Simulation summary

In on P's site near the interface of Al2O3 on In-terminated InP(001), 7.8 Å into the InP from interface 2, the lower cation-terminated (001) face of InP against Al2O3, at a site bonded to 4 In by r2SCAN (remark: one site in one model; one charge is only metastable; the same calculation in HSE06 missed its lab check) -> transition level above valence band of InP (-1/-2) 1.13 eV
interstitial H in the near-interface region of the HfO2/In-terminated InP(001) system, 4.5 Å into the InP from interface 2, the lower cation-terminated (001) face of InP against HfO2, bonded to 1 H at charge +1, bonded to 1 In at charge -1 by r2SCAN (remark: one site in one model; one charge is only metastable; the defect moves or rebonds away from this site; its depth differs with its charge; the same calculation in HSE06 missed its lab check) -> transition level above valence band of InP (+1/0) 2.87 eV, transition level above valence band of InP (+1/-1) 1.76 eV